First-principles data

Cs2UCl2F4 (space group C2/m) | r²SCAN+U shifted to the HSE06 gap | n∞: 1.56 | ion-clamped dielectric constant: 2.43 | index of refraction n for 589 nm light: 1.57 | zero-frequency electronic birefringence Δn(0): 0.056 | optical birefringence at 589 nm: 0.061 | Abbe number Vd: 56
MgPu2O8 (space group C2/m) | r²SCAN shifted to the HSE06 gap | n∞: 2.25 | ion-clamped dielectric constant: 5.06 | index of refraction n for 589 nm light: 2.37 | zero-frequency electronic birefringence Δn(0): 0.674 | optical birefringence at 589 nm: 0.783 | Abbe number Vd: 12
Na2N2O3·H2O (space group Pbcm) | r²SCAN shifted to the HSE06 gap | n∞: 1.63 | ion-clamped dielectric constant: 2.65 | index of refraction n for 589 nm light: 1.66 | zero-frequency electronic birefringence Δn(0): 0.404 | optical birefringence at 589 nm: 0.468 | Abbe number Vd: 23
samarium tribromide (SmBr3) (space group Cmcm) | r²SCAN+rVV10 shifted to the HSE06 gap | n∞: 2.07 | ion-clamped dielectric constant: 4.28 | index of refraction n for 589 nm light: 2.13 | zero-frequency electronic birefringence Δn(0): 0.100 | optical birefringence at 589 nm: 0.112 | Abbe number Vd: 25
K3AgZr2Se6 (space group C2/m) | r²SCAN+rVV10 shifted to the HSE06 gap | n∞: 2.63 | ion-clamped dielectric constant: 6.90 | index of refraction n for 589 nm light: 3.41 | zero-frequency electronic birefringence Δn(0): 0.318 | optical birefringence at 589 nm: 1.084 | threshold energy for direct absorption of 1 per micrometer: 2.12 eV
C16H10N2O3 (space group P-1) | r²SCAN+rVV10 shifted to the HSE06 gap | n∞: 1.85 | ion-clamped dielectric constant: 3.42 | index of refraction n for 589 nm light: 1.92 | zero-frequency electronic birefringence Δn(0): 0.310 | optical birefringence at 589 nm: 0.361 | Abbe number Vd: 17
NaCuMgSe2 (space group P2/c) | r²SCAN shifted to the HSE06 gap | n∞: 2.21 | ion-clamped dielectric constant: 4.89 | index of refraction n for 589 nm light: 2.33 | zero-frequency electronic birefringence Δn(0): 0.045 | optical birefringence at 589 nm: 0.052 | Abbe number Vd: 13
KThCl5 (space group C2/c) | r²SCAN+rVV10 shifted to the HSE06 gap | n∞: 1.68 | ion-clamped dielectric constant: 2.83 | index of refraction n for 589 nm light: 1.71 | zero-frequency electronic birefringence Δn(0): 0.052 | optical birefringence at 589 nm: 0.057 | Abbe number Vd: 38
LiLa3B2O8 (space group P-3m1) | r²SCAN shifted to the HSE06 gap | n∞: 2.00 | ion-clamped dielectric constant: 4.00 | index of refraction n for 589 nm light: 2.03 | zero-frequency electronic birefringence Δn(0): 0.066 | optical birefringence at 589 nm: 0.070 | Abbe number Vd: 43
Na4NdSm3Se8 (space group R-3m) | r²SCAN+rVV10 shifted to the HSE06 gap | n∞: 2.40 | ion-clamped dielectric constant: 5.75 | index of refraction n for 589 nm light: 2.58 | zero-frequency electronic birefringence Δn(0): 0.138 | optical birefringence at 589 nm: 0.190 | threshold energy for direct absorption of 1 per micrometer: 3.30 eV
Th2H2TeS2 (space group R-3m) | r²SCAN+rVV10 shifted to the HSE06 gap | n∞: 2.73 | ion-clamped dielectric constant: 7.48 | index of refraction n for 589 nm light: 2.95 | zero-frequency electronic birefringence Δn(0): 0.050 | optical birefringence at 589 nm: 0.036 | Abbe number Vd: 10
Ba2LaCrO6 (space group C2/m) | r²SCAN+U shifted to the HSE06 gap | n∞: 2.33 | ion-clamped dielectric constant: 5.45 | index of refraction n for 589 nm light: 2.64 | zero-frequency electronic birefringence Δn(0): 0.044 | optical birefringence at 589 nm: 0.150 | threshold energy for direct absorption of 1 per micrometer: 1.83 eV
La3MnGaSe7 (space group P63) | r²SCAN+rVV10 shifted to the HSE06 gap | n∞: 2.69 | ion-clamped dielectric constant: 7.22 | index of refraction n for 589 nm light: 2.90 | zero-frequency electronic birefringence Δn(0): 0.001 | optical birefringence at 589 nm: 0.014 | Abbe number Vd: 9.0
C16H12N3O4Re (space group P-1) | r²SCAN+rVV10 shifted to the HSE06 gap | n∞: 1.87 | ion-clamped dielectric constant: 3.48 | index of refraction n for 589 nm light: 1.93 | zero-frequency electronic birefringence Δn(0): 0.104 | optical birefringence at 589 nm: 0.108 | Abbe number Vd: 17
C12H12Br4O2 (space group C2/c) | r²SCAN+rVV10 shifted to the HSE06 gap | n∞: 1.78 | ion-clamped dielectric constant: 3.19 | index of refraction n for 589 nm light: 1.82 | zero-frequency electronic birefringence Δn(0): 0.135 | optical birefringence at 589 nm: 0.154 | Abbe number Vd: 29
Cu2HgO (space group I41/amd) | r²SCAN shifted to the HSE06 gap | n∞: 3.15 | ion-clamped dielectric constant: 9.91 | index of refraction n for 589 nm light: 3.86 | zero-frequency electronic birefringence Δn(0): 0.380 | optical birefringence at 589 nm: 0.855 | threshold energy for direct absorption of 1 per micrometer: 1.64 eV
Zr2Ir2BiAs (space group Pm) | r²SCAN shifted to the HSE06 gap | n∞: 4.04 | ion-clamped dielectric constant: 16.3 | index of refraction n for 589 nm light: 4.67 | zero-frequency electronic birefringence Δn(0): 0.016 | optical birefringence at 589 nm: 0.047 | threshold energy for direct absorption of 1 per micrometer: 0.92 eV
C4H16ClN8NpO6 (space group C2/c) | r²SCAN+rVV10 shifted to the HSE06 gap | n∞: 1.61 | ion-clamped dielectric constant: 2.61 | index of refraction n for 589 nm light: 1.63 | zero-frequency electronic birefringence Δn(0): 0.096 | optical birefringence at 589 nm: 0.098 | Abbe number Vd: 61
MgHfF6 (space group R-3) | r²SCAN shifted to the HSE06 gap | n∞: 1.41 | ion-clamped dielectric constant: 2.00 | index of refraction n for 589 nm light: 1.42 | zero-frequency electronic birefringence Δn(0): 0.000 | optical birefringence at 589 nm: 0.000 | Abbe number Vd: 93
CsP4N7 (space group Pnma) | r²SCAN shifted to the HSE06 gap | n∞: 1.99 | ion-clamped dielectric constant: 3.95 | index of refraction n for 589 nm light: 2.02 | zero-frequency electronic birefringence Δn(0): 0.039 | optical birefringence at 589 nm: 0.042 | Abbe number Vd: 46
PbAtBr2 (space group C2/m) | r²SCAN+rVV10 shifted to the HSE06 gap | n∞: 2.27 | ion-clamped dielectric constant: 5.15 | index of refraction n for 589 nm light: 2.49 | zero-frequency electronic birefringence Δn(0): 0.558 | optical birefringence at 589 nm: 0.828 | threshold energy for direct absorption of 1 per micrometer: 2.62 eV
NaCl-type calcium monoselenide | r²SCAN+rVV10 shifted to the HSE06 gap | n∞: 2.24 | ion-clamped dielectric constant: 5.00 | index of refraction n for 589 nm light: 2.34 | Abbe number Vd: 16 | threshold energy for direct absorption of 1 per micrometer: 4.01 eV | calculated E_onset − Eg: 1.05 eV [lab value: refractive index = 2.245 (at 656 nm), electronic permittivity = 5.1 (rock-salt)]
NaTlPuF6 (space group P-31c) | r²SCAN shifted to the HSE06 gap | n∞: 1.51 | ion-clamped dielectric constant: 2.28 | index of refraction n for 589 nm light: 1.52 | zero-frequency electronic birefringence Δn(0): 0.029 | optical birefringence at 589 nm: 0.031 | Abbe number Vd: 53
BaGeSe3 (space group C2/m) | r²SCAN+rVV10 shifted to the HSE06 gap | n∞: 2.51 | ion-clamped dielectric constant: 6.29 | index of refraction n for 589 nm light: 2.75 | zero-frequency electronic birefringence Δn(0): 0.192 | optical birefringence at 589 nm: 0.263 | threshold energy for direct absorption of 1 per micrometer: 2.47 eV
AgAuGa2Te4 (space group I-4) | r²SCAN+rVV10 shifted to the HSE06 gap | n∞: 3.34 | ion-clamped dielectric constant: 11.1 | index of refraction n for 589 nm light: 4.20 | zero-frequency electronic birefringence Δn(0): 0.010 | optical birefringence at 589 nm: 0.134 | threshold energy for direct absorption of 1 per micrometer: 0.90 eV
CaBeAsF (space group P4/nmm) | r²SCAN shifted to the HSE06 gap | n∞: 2.58 | ion-clamped dielectric constant: 6.63 | index of refraction n for 589 nm light: 2.78 | zero-frequency electronic birefringence Δn(0): 0.237 | optical birefringence at 589 nm: 0.339 | threshold energy for direct absorption of 1 per micrometer: 2.77 eV
CaLu2S4 (space group Pnma) | r²SCAN shifted to the HSE06 gap | n∞: 2.38 | ion-clamped dielectric constant: 5.67 | index of refraction n for 589 nm light: 2.50 | zero-frequency electronic birefringence Δn(0): 0.083 | optical birefringence at 589 nm: 0.105 | threshold energy for direct absorption of 1 per micrometer: 3.29 eV
Ra2NiNpO6 (space group Fm-3m) | r²SCAN+U shifted to the HSE06 gap | n∞: 2.20 | ion-clamped dielectric constant: 4.85 | index of refraction n for 589 nm light: 2.29 | Abbe number Vd: 19 | threshold energy for direct absorption of 1 per micrometer: 3.68 eV | calculated E_onset − Eg: 0.26 eV
FeTi2O2(PO4)2 (space group P21/c) | r²SCAN+U shifted to the HSE06 gap | n∞: 1.95 | ion-clamped dielectric constant: 3.81 | index of refraction n for 589 nm light: 2.02 | zero-frequency electronic birefringence Δn(0): 0.196 | optical birefringence at 589 nm: 0.222 | threshold energy for direct absorption of 1 per micrometer: 2.72 eV
Cs3Rb3CdBr8 (space group R-3m) | r²SCAN+rVV10 shifted to the HSE06 gap | n∞: 1.63 | ion-clamped dielectric constant: 2.64 | index of refraction n for 589 nm light: 1.65 | zero-frequency electronic birefringence Δn(0): 0.007 | optical birefringence at 589 nm: 0.007 | Abbe number Vd: 33
half-Heusler TiPdSn | r²SCAN shifted to the HSE06 gap | n∞: 4.45 | ion-clamped dielectric constant: 19.8 | index of refraction n for 589 nm light: 6.15 | threshold energy for direct absorption of 1 per micrometer: 1.65 eV | calculated E_onset − Eg: 0.92 eV | threshold energy for direct absorption of 10 per micrometer: 1.66 eV
Mn3VCl8 (space group R-3m) | r²SCAN+U+rVV10 shifted to the HSE06 gap | n∞: 1.83 | ion-clamped dielectric constant: 3.36 | index of refraction n for 589 nm light: 1.87 | zero-frequency electronic birefringence Δn(0): 0.057 | optical birefringence at 589 nm: 0.065 | Abbe number Vd: 37